Simulation summary

r²SCAN gives Sc3B4S (No. 187) a formation energy of -1.14 eV per atom. r2SCAN+U gives Nb2Ta2Cu2O11 (No. 15) a formation energy of -2.62 eV per atom. r2SCAN+U gives HfMnCs6O6 (No. 4) a formation energy of -2.00 eV per atom. r²SCAN predicts that Fe5W4B6 (No. 127) has a formation energy of -0.33 eV per atom.